With DFT (PBEsol), we obtain for a (001) film of YMnGe (about 14 Å thick (on the ordered crystal's own axes), with Ga for the outermost Y) a work function of 4.8 eV. With hybrid DFT (HSE06), we obtain for the point defect Cu(Ag) in SrAg2GaSn (I4mm) (substituted fraction x = 1/10) a density of states within about 0.4 eV of the Fermi level of 0.365 states/eV per atom. Calculations on Zr2MnRh(110) surface (P4/mmm) (9.0 Å thick film) with hybrid DFT (HSE06) yield a spin polarisation near the Fermi level of -4.75 % and a largest spin moment on one atom of 3.776 μB. With DFT (PBEsol), we obtain for a neutral I vacancy (site 1 of 2) in NaIn2BiI6 (R3) (30-atom cell) a calculated widest gap near the Fermi level of 0.553 eV and a calculated gap between filled and empty levels of 0.553 eV. With DFT (r2SCAN), we obtain for the point defect P(Sn) in cubic SnO2 (Pa-3) (substituted fraction x = 1/8) a substitution energy of 2.5 eV. Calculations on MgCd2STe2(11-20) surface (P3m1) (11.0 Å thick film) with SG4 yield an electron affinity of 3.9 eV. Calculations on VNbO4 (Pmma) with DFT (r2SCAN) yield a lattice constant a of 6.202 Å, a lattice constant b of 3.971 Å and a lattice constant c of 8.594 Å. Calculations on SrZn4Ge3 (P4/mmm) with PET-MAD-S 1.6 (machine-learned potential) yield an elastic constant C44 of 45.64 GPa and a Poisson's ratio (Hill average) of 0.294. With DFT (PBEsol), we obtain for the neutral point defect Va(Nb) (4-fold site) in Nb5Si2P (Fmmm) (periodic cell with 32 atoms) a density of states within about 0.4 eV of the Fermi level of 0.461 states/eV per atom. Calculations on the (010) surface of Ti3C2N (Immm) (8.5 Å film) with DFT (r2SCAN) yield a mean distance to the nearest neighbour of 2.084 Å, a distance between the film's outermost nuclei of 6.499 Å and a shortest distance between two atoms of 2.008 Å. With DFT (PBEsol), we obtain for Y4P2TeSe (C2/m) a volume of 24 Å³ per atom. With PBEsol+DMFT, we obtain for FePdNi4(100) surface (C2/m) (11.3 Å thick film) a largest lasting moment of a d shell in the paramagnet of 2.636 μB and a largest instantaneous moment of a d shell of 2.817 μB.